First-principles data

With PET-OMAD-S (machine-learned potential), we obtain for CuInPbTe₃Se (P1) a formation energy from the elements of -0.14 eV/atom.

With DFT (LDA), we obtain for YAgSSe (P2₁) (remark: doubtful: it includes the strain energy of another functional's geometry) a formation energy from the elements of -1.32 eV/atom.

With GAM, we obtain for ordered Sn₀.₅Ge₀.₂₅Si₀.₂₅ (I4̄2d) a formation energy from the elements of 0.11 eV/atom.

Calculations on CoMn (Pm-3m) with PET-OMat-S (machine-learned potential) yield a formation energy from the elements of -0.06 eV/atom.

With AM05, we obtain for Ag₂HgBr₂I₂ (P1) a formation energy from the elements of -0.45 eV/atom.

With DFT-HSE06, we obtain for Sc₂Zr₂O₇ (Fd3̄m) a formation energy from the elements of -3.42 eV/atom.

Calculations on Sr₃BeN₂O (P4/mmm) with RPA@r²SCAN yield a formation energy from the elements of -1.53 eV/atom.

Calculations on AgLaYAl (F-43m) with rev-vdW-DF2 yield a formation energy from the elements of -0.34 eV/atom.